First-principles data

monoclinic (P21/c) Hf0.5Zr0.5O2 with Gd on 6.25% and Si on 3.12% of cation sites and compensating vacancies on 1.56% of O sites, stress-free, one quasi-random Zr15Hf14Gd2SiO63 cell by r²SCAN+rVV10 (remark: not checked against measurements) -> mean optical permittivity 4.60
polar orthorhombic (Pca21) HfO2 with Y on 6.25% of the cation sites and H on 3.12% of the anion sites, stress-free, one quasi-random Hf30Y2O62H2 cell by r²SCAN+rVV10 (remark: not checked against measurements) -> mean optical permittivity 4.70
tetragonal (P42/nmc) ZrO2:Nd with Nd at a cation-site fraction of 6.25% and compensating V_O at an O-site fraction of 1.56%, clamped to the polar phase's (001) plane at 0% biaxial strain, in its own lowest orientation, one quasi-random Zr30Nd2O63 cell by r²SCAN+rVV10 (remark: not checked against measurements) -> mean optical permittivity 5.01
Hf0.75Zr0.25O2:Sc (12.5 cat%) in the monoclinic P21/c phase with compensating V_O on 3.12% of sites, stress-free, one quasi-random Hf21Zr7Sc4O62 cell by LDA (remark: not checked against measurements) -> mean optical permittivity 4.96